Calculated properties

Crystal  Symmetry  System  Functional  Remark  Result
B2 FeCo  Pm-3m, no. 221  uniaxially strained by -0.8% along [001]  DFT-PBEsol  -  orbital moment of the most magnetic element 0.054 μB; energy relative to the unstrained cell 0.435 meV/atom; uniaxial stress, positive in tension -1.414 GPa
tetragonal Ni4Pt3Mn  P4/mmm, no. 123  (001) in-plane biaxial strain of +0.5%  DFT (r2SCAN)  not the ground state; doubtful  orbital moment of the most magnetic element 0.010 μB; energy relative to the unstrained cell 0.329 meV/atom; mean in-plane stress, positive in tension 0.920 GPa
hexagonal FeS  P-6m2, no. 187  6 GPa  DFT-PBEsol  not the ground state  orbital moment of the most magnetic element 0.040 μB
D03-ordered AlFe3  -  (111) in-plane biaxial strain of +2%  DFT (LDA)  -  orbital moment of the most magnetic element 0.043 μB; energy relative to the unstrained cell 4.013 meV/atom; mean in-plane stress, positive in tension 5.672 GPa
inverse Heusler CoMn2Ge  -  (001) in-plane biaxial strain of -2.25%, no out-of-plane cell relaxation  DFT (LDA)  -  orbital moment of the most magnetic element 0.011 μB; energy relative to the unstrained cell 18.94 meV/atom; mean in-plane stress, positive in tension -13.14 GPa
tetragonal CuPtCo2  P4mm, no. 99  -  DFT-PBEsol  -  orbital moment of the most magnetic element 0.060 μB; shear modulus (Hill average) 95.63 GPa; Young's modulus (Hill average) 251.2 GPa; elastic constant C11 383.7 GPa; elastic constant C12 119.9 GPa; elastic constant C13 190.0 GPa
hexagonal Co7Mo  P-6m2, no. 187  -  DFT (LDA)  -  orbital moment of the most magnetic element 0.038 μB; Poisson's ratio (Hill average) 0.290; longitudinal speed of sound in a polycrystal 6.798 km/s; transverse speed of sound in a polycrystal 3.698 km/s; elastic Debye temperature 562.7 K
FePtPdMn  I-4m2  -  DFT-PBEsol  not the ground state  orbital moment of the most magnetic element 0.026 μB
MnTeS2  R-3m  -2% biaxial strain in the (0001) plane  DFT (r2SCAN)  doubtful  orbital moment of the most magnetic element 0.005 μB; energy relative to the unstrained cell 6.331 meV/atom; mean in-plane stress, positive in tension -2.433 GPa
tetragonal Ni4PtRu2Mn  P4/mmm, no. 123  -  DFT (r2SCAN)  doubtful  orbital moment of the most magnetic element 0.022 μB
full-Heusler AlFeCo2  -  (110) in-plane biaxial strain of +1.6%  DFT-PBEsol  -  orbital moment of the most magnetic element 0.051 μB; energy relative to the unstrained cell 7.077 meV/atom; mean in-plane stress, positive in tension 6.337 GPa
CaCrRh2  P4/mmm  at 12 GPa  DFT-PBEsol  -  orbital moment of the most magnetic element 0.025 μB
tetragonal NiPt2Fe  P4/mmm, no. 123  -  N12  -  orbital moment of the most magnetic element 0.071 μB
tetragonal Zn2Fe5Cr  I4/mmm, no. 139  -  rVV10  doubtful  orbital moment of the most magnetic element -0.001 μB; Poisson's ratio (Hill average) 0.254; longitudinal speed of sound in a polycrystal 6.027 km/s; transverse speed of sound in a polycrystal 3.463 km/s; elastic Debye temperature 502.6 K
tetragonal FeMnYGe2  I-4m2, no. 119  (001) in-plane biaxial strain of +1.5%  DFT (r2SCAN)  doubtful  orbital moment of the most magnetic element 0.013 μB; energy relative to the unstrained cell 4.456 meV/atom; mean in-plane stress, positive in tension 2.584 GPa
L10 PtFe  P4/mmm, no. 123  -  WC  -  orbital moment of the most magnetic element 0.080 μB